First-principles data

Ta substituting for Hf in monoclinic hafnium(IV) oxide in P2_1/c, #14 (charge 0, spin 1/2, about C1 symmetry, nucleus: Hf with 7 O at 2.05 to 2.25 Å, 3.44 Å from the atom with the most spin) was studied in DD-PBE0 on HSE06 geometries (remark: hardly checked against measurements for such a metal; the isotropic part lacks core polarization), where its isotropic ¹⁷⁷Hf hyperfine coupling a equals 9.76 MHz and its axial ¹⁷⁷Hf hyperfine coupling b (A∥ = a + 2b) equals 0.31 MHz. Within DD-PBE0 on HSE06 geometries, an interstitial N atom in hafnium zirconate (HfZrO4) in Pc, #7 (polar orthorhombic phase, Hf and Zr in alternate (001) planes, charge -2, spin 1/2, about C1 symmetry, nucleus: Hf with 8 O at 2.06 to 2.34 Å, 4.07 Å from the atom with the most spin) (remark: this charge is never the stable one; the isotropic part lacks core polarization) is found to have an isotropic ¹⁷⁷Hf hyperfine coupling a of 30.7 MHz and an axial ¹⁷⁷Hf hyperfine coupling b (A∥ = a + 2b) of 3.99 MHz. Within hybrid DFT (HSE06), Ge substituting for Hf in hafnon (hafnium(IV) silicate) (charge -1, spin 1/2, about C2v symmetry, nucleus: Hf with 8 O at 2.10 to 2.26 Å, 6.59 Å from the atom with the most spin, mean of 4 alike) (remark: this charge is never the stable one; the isotropic part lacks core polarization) is found to have an isotropic ¹⁷⁷Hf hyperfine coupling a of 3.03 MHz and an axial ¹⁷⁷Hf hyperfine coupling b (A∥ = a + 2b) of 0.20 MHz.